DFT results

## NbW [P4/nmm], (110) surface, 11.2 Å film
DFT-r2SCAN results
theoretical bandgap energy: 0.0 eV

## Cu4Zn3 [C2/m]
r²SCAN+D3(BJ) results
theoretical bandgap energy: 0.0 eV

## CaMg5As4 [P-3m1], (11-20) face, 4.3 Å film
r²SCAN+D4 results
theoretical bandgap energy: 1.6 eV

## V3W6Cr2, (110) film, about 8 Å thick (on the ordered crystal's own axes)
HISS results
theoretical bandgap energy: 0.0 eV